Computed values

compound & case & theory & remark & result \\
\hline
a free-standing (10-10) film of 6 cation layers cut from wurtzite (P63mc) ZnO & 2×1 cell, bare, doped with 1 Mg for Zn per 34 Å² cell, dopants in the middle layers & r²SCAN on r²SCAN+rVV10 geometries & not checked against measurements & solution energy (taking up rock-salt MgO and giving off wurtzite ZnO) 0.197 eV per Mg; magnitude of the change on doping in the vacuum-level step 0.00 eV \\
M-phase (P21/c) Hf$_{0.5}$Zr$_{0.5}$O$_{2}$ ($\bar{1}$11) film with 6 layers of metal ions and vacuum on both sides & Hf and Zr in alternate planes, bare, doped with 1 Mg for Hf and 1 O vacancy per 44 Å² cell, dopants in the middle layers & PBEsol on r²SCAN+rVV10 geometries & not checked against measurements & solution energy (taking up rock-salt MgO and giving off monoclinic HfO2) 1.891 eV per Mg; magnitude of the change on doping in the vacuum-level step 0.14 eV \\
unsupported 8-cation-layer slab model of the (01$\bar{1}$2) surface of α-Al$_{2}$O$_{3}$ (corundum, R$\bar{3}$c) & indexed on a 4.8 × 4.8 × 13.0 Å cell, 2×2 cell, bare, doped with 2 Mg for Al and 1 O vacancy per 97 Å² cell, dopants in the outermost cation layer & PBEsol on r²SCAN+rVV10 geometries & not checked against measurements & solution energy (taking up rock-salt MgO and giving off corundum) 0.357 eV per Mg; change on doping in the vacuum-level step (face near the dopants minus far face) -0.46 eV \\